In3Ga3TeSe5Cl6 [P1] | HSE06 | theoretical direct band gap 3.29 eV | calculated density 3.75 g/cm3 | decomposition energy (negative if stable) 14 meV/atom
Nb3W [#51] | r²SCAN | theoretical electronic band gap 0.0 eV
Zn3Te2Se [#9] | r2SCAN+rVV10 | calculated density 5.62 g/cm3 | decomposition energy (negative if stable) 13 meV/atom | cohesive energy 2.75 eV per atom
La2Pd5GaO2 [#139] | r2SCAN, with independent particles | 193 nm k value of the film 1.35 | Re(ñ) of the film at 193 nm 1.60